First-principles data

## Mg2Pb5S5Se2 in R3m, #160
LDA results
remark: doubtful: the gap is so narrow that the bands may be crossed or inverted
calculated band gap: 0.09 eV

## HfMo2Se2Te4 in P3m1, #156
LDA results
remark: doubtful: so small a gap may close between the k-points
calculated band gap: 0.02 eV

## Ta8Nb3 in C2/m, at 1.5 GPa
r2SCAN results
calculated band gap: 0.00 eV

## Ag2AsInSe4 in I-4, #82
PBE0 results
calculated band gap: 2.02 eV

## LiNaNb2S4 in P-3m1, #164
TM results
calculated band gap: 0.67 eV

## Ge5Se7 in C2/m, #12
PBEsol results
calculated band gap: 0.00 eV

## C28H16N2 in C2/c, #15
DD-RSH-CAM results
calculated band gap: 3.24 eV

## tetragonal AuBr3Cs perovskite in I4/mmm, #139, -2.4% (001) biaxial strain, out-of-plane dimension fixed
r2SCAN results
calculated band gap: 0.40 eV
lab value: unstrained AuBr3Cs (distorted perovskite, I4/mmm): optical gap 1.6 eV (optical reflectivity)

## KNp2Te6 in Immm, #71
HISS results
calculated band gap: 0.00 eV

## SrIn in R-3m, started as CuPt type
HSE06 results
calculated band gap: 0.00 eV

## Y2Sc3Ga2N7 in I4mm
r2SCAN results
calculated band gap: 0.49 eV

## Ag4In4Se5S3 in P1, +2% biaxial strain in the (001) plane
sX-LDA results
calculated band gap: 1.07 eV

## As5In6P in C222, #21, biaxially strained by +2% in the (100) plane
HSE06 results
calculated band gap: 0.28 eV

## O4Pb2Ti in I4/mmm, #139
DD-RSH-CAM results
calculated band gap: 2.90 eV

## P8SiSn3Zn4 in C2, #5, +2.4% (001) biaxial strain, out-of-plane dimension fixed
HSE12s results
calculated band gap: 1.76 eV

## ZnY2SiN4 in I-42m, on the lattice of ZnY2GeN4
GW (G0W0@r2SCAN) results
calculated band gap: 1.67 eV

## BaCs2O2 in P-1, #2
r2SCAN0 results
calculated band gap: 3.23 eV

## Ga4Al3P2As5 in Imm2, at 3 GPa
HSE06 results
calculated band gap: 2.03 eV

## Fe2Hf2Zn in Immm, #71
vdW-DF-C09 results
calculated band gap: 0.00 eV

## Ni4UZn in F-43m, #216, biaxially strained by +1.6% in the (001) plane
HSE06 results
calculated band gap: 0.00 eV

## Cu3Nb2S8 in P-3m1, #164
r2SCAN+rVV10 results
remark: doubtful: the gap is so narrow that the bands may be crossed or inverted
calculated band gap: 0.06 eV

## geikielite (magnesium titanate), ε_[0001] = -4.5%, uniaxial
r2SCAN results
calculated band gap: 3.88 eV
lab value: unstrained MgTiO3 (R-3): band gap 3.7 eV (298 K)

## Mo2Se6Ta in Cm, #8, biaxially strained by -1.6% in the (001) plane
OFR2 results
calculated band gap: 0.00 eV

## MoS2Te2Ti in P3m1, #156, at the lattice parameters of ZrMoS2Te2
HSE06+D3(BJ) results
remark: doubtful
calculated band gap: 0.26 eV

## Pd5SnTe2 in I4/mmm, #139, biaxially strained by +1% in the (001) plane
LDA results
calculated band gap: 0.00 eV

## nickel diselenide in Pbca, #61
PBEsol+DMFT results
calculated band gap: 0.00 eV

## ordered AlTe0.5Se0.5 in P3m1, #156
HSE06+D3 results
calculated band gap: 1.77 eV

## CuPd3Pt2 in P4/mmm, #123, ε_[100] = +1.6%, uniaxial
HSE06 results
calculated band gap: 0.00 eV

## silicon carbide in P63/mmc, #194
HSEsol results
calculated band gap: 1.64 eV
lab value: SiC (α (wurtzite), P63mc): band gap 3.3 eV (indirect)

## CoCr3 in Pm-3n, #223, ε_[001] = -1.6%, uniaxial
r2SCAN results
calculated band gap: 0.00 eV

## boron monosulfide in P-3m1, #164
MS2 results
calculated band gap: 2.75 eV
lab value: BS (rhombohedral (r-BS), R-3m): optical gap 3.1 eV (powder, absorption onset at 400 nm, p-type, UV-vis absorption)

## HfMo2 in Fd-3m, #227
rVV10+SOC results
calculated band gap: 0.00 eV
lab value: HfMo2 (Laves): band gap 0 eV (a metal, no gap)